Simulation summary

SnGe3O8 in Immm, Sn 3d core level, reference: white tin, in space group 141 | DFT-r2SCAN | core-level-to-VBM binding energy difference: 484.77 eV | ΔBE: -0.13 eV | initial-state contribution to the binding energy shift: -2.04 eV | screening contribution to ΔEB: 1.91 eV
Cs3Mo2Br9 in P63/mmc | r²SCAN+U+rVV10 and HSE06 | highest infrared-active longitudinal optical mode frequency: 255 cm^-1
AgIn2AsTe2 in I-4m2, no. 119, electrons as charge carriers | r²SCAN with spin–orbit coupling (remark: The undoped crystal's own electrons and holes change the coefficient by 10 μV/K or more up to 10¹⁸ per cm³ at 600 K and up to 10¹⁹ at 900 K, and the second set's often at heavier doping and lower temperature too. Those values hang on the gap, and on giving electrons and holes the same relaxation time. r2SCAN usually makes a gap too narrow. HSE06 gives these bands a gap of 0.34 eV) | absolute Seebeck coefficient S(T = 300 K) at doping level N = 1e+18 cm⁻³: -91 μV/K | absolute Seebeck coefficient S(T = 300 K) at doping level N = 1e+19 cm⁻³: -43 μV/K
C6H10N4O8S2Zn in P-1, no. 2 | r²SCAN+rVV10 and r²SCAN | electron Fröhlich parameter αe: 8.88 | mean LO phonon frequency ωLO: 52 meV